First-principles data

- AlBN2 in P3m1, -1.5% biaxial strain in the (0001) plane: GLLB-SC hole conductivity effective mass (directional harmonic mean) 1.044 m_0
- AlGa$_2$P$_3$ in I-4m2: DFT-PBE hole conductivity effective mass (directional harmonic mean) 0.249 m_0, Hill shear modulus 49.80 GPa, modulus of elasticity (Hill average) 123.4 GPa, elastic modulus C$_{11}$ 154.4 GPa, elastic modulus C$_{12}$ 27.10 GPa
- La4Y2O9 in R3, -1% biaxial strain in the (0001) plane: DFT-PBE hole conductivity effective mass (directional harmonic mean) 2.297 m_0
- rhombohedral AlFeBi2O6 in R3, (0001) plane strained biaxially by +1.5%: DFT-PBE (remark: doubtful) hole conductivity effective mass (directional harmonic mean) 4.427 m_0
- ordered InGa$_{0.5}$Al$_{0.5}$O$_3$ in R3: DFT (LDA) (remark: doubtful) hole conductivity effective mass (directional harmonic mean) 1.601 m_0
- PbGeSi$_4$ in Imm2: TASK hole conductivity effective mass (directional harmonic mean) 0.138 m_0
- Na2ZrMoO6 in R3: DFT-PBEsol (remark: doubtful) hole conductivity effective mass (directional harmonic mean) 4.000 m_0
- ordered In$_{0.5}$Ga$_{0.5}$N in Cm: DFT-PBEsol hole conductivity effective mass (directional harmonic mean) 0.176 m_0
- ZnSn$_3$S$_4$ in P3m1: DFT-r2SCAN hole conductivity effective mass (directional harmonic mean) 0.481 m_0
- AlInO$_3$ in R-3c: PBE+D3 hole conductivity effective mass (directional harmonic mean) 1.674 m_0
- γ-SnF2 in P41212, +4.5% uniaxial strain along [001]: DFT (LDA) hole conductivity effective mass (directional harmonic mean) 1.848 m_0
- ordered TlGaSe$_{0.5}$Te$_{1.5}$ in Fmm2: DFT-PBE (remark: doubtful: the gap is so narrow that the bands may be inverted) hole conductivity effective mass (directional harmonic mean) 0.356 m_0
- ordered NaTa$_{0.5}$Nb$_{0.5}$O$_3$ in P4/mmm: DFT-PBE (remark: doubtful) hole conductivity effective mass (directional harmonic mean) 1.662 m_0
- Al$_3$PAs$_2$ in I-4m2: DFT-PBE hole conductivity effective mass (directional harmonic mean) 0.267 m_0, Hill shear modulus 42.19 GPa, modulus of elasticity (Hill average) 105.9 GPa, elastic modulus C$_{11}$ 136.8 GPa, elastic modulus C$_{12}$ 27.60 GPa
- ordered Hf$_{0.75}$Zr$_{0.25}$O$_2$ in Amm2, strained +3.38% in shear between [010] and [100]: DFT-PBEsol (remark: doubtful) hole conductivity effective mass (directional harmonic mean) 1.182 m_0
- PbCsBr$_2$Cl in P4/mmm, (100) plane strained biaxially by -0.8%: DFT-PBEsol hole conductivity effective mass (directional harmonic mean) 0.141 m_0, elastic strain energy 1.069 meV per atom, average in-plane stress (tensile positive) -0.508 GPa
- InSc$_5$N$_6$ in C2/m: SCAN hole conductivity effective mass (directional harmonic mean) 0.480 m_0
- Y2PF3 in Cmmm, at 4 GPa: GLLB-SC hole conductivity effective mass (directional harmonic mean) 3.181 m_0
- WMoO6 in P4/n: DFT-PBEsol (remark: doubtful) hole conductivity effective mass (directional harmonic mean) 1.795 m_0
- ReSc$_2$O$_5$ in P4/n, fixed Y$_2$ReO$_5$ cell: DFT-PBEsol hole conductivity effective mass (directional harmonic mean) 2.291 m_0
- ordered W$_{0.25}$Mo$_{0.75}$S$_2$ in P-6m2: rSCAN hole conductivity effective mass (directional harmonic mean) 0.670 m_0
- SnHfSrPbO$_6$ in Pmmm, fixed BaSrHfSnO$_6$ cell: DFT-r2SCAN (remark: doubtful) hole conductivity effective mass (directional harmonic mean) 1.568 m_0
- Sr2CaMoO6 in Fm-3m, at 3 GPa: DFT-PBEsol (remark: doubtful) hole conductivity effective mass (directional harmonic mean) 1.560 m_0
- AgRbO in P4/nmm: PBEsol+D3(BJ) (remark: doubtful) hole conductivity effective mass (directional harmonic mean) 2.834 m_0
- TiSi$_2$GeO$_8$ in P-1: mBJ hole conductivity effective mass (directional harmonic mean) 1.727 m_0
- ordered Cd$_{0.8}$Zn$_{0.2}$Se in I-4m2, +1.6% axial strain in the [001] direction: DFT-PBEsol hole conductivity effective mass (directional harmonic mean) 0.141 m_0, elastic strain energy 0.529 meV per atom, axial stress under uniaxial loading (tensile positive) 0.476 GPa
- ScGa2AlO6 in Cm: DFT-PBEsol (remark: doubtful) hole conductivity effective mass (directional harmonic mean) 3.362 m_0
- SrLi$_2$GeS$_4$ in I-42m, (001) plane strained biaxially by -1.6%: DFT (LDA) hole conductivity effective mass (directional harmonic mean) 0.770 m_0, elastic strain energy 3.286 meV per atom, average in-plane stress (tensile positive) -1.606 GPa
- triclinic Li2H6SeSO10 in P1, (010) plane strained biaxially by +1.6%: DFT-PBEsol (remark: doubtful) hole conductivity effective mass (directional harmonic mean) 4.638 m_0
- ordered Ba$_{0.5}$Sr$_{0.5}$HfO$_3$ in P4/mmm, +2% [001] uniaxial strain, lateral dimensions fixed: DFT-PBE (remark: doubtful) hole conductivity effective mass (directional harmonic mean) 1.253 m_0
- PbSnCa$_4$O$_8$ in P2/m, (100) plane strained biaxially by -1%: DFT-PBE (remark: doubtful) hole conductivity effective mass (directional harmonic mean) 2.377 m_0
- A-type Y$_2$O$_3$, at a pressure of 2.5 GPa: DFT-PBE hole conductivity effective mass (directional harmonic mean) 0.890 m_0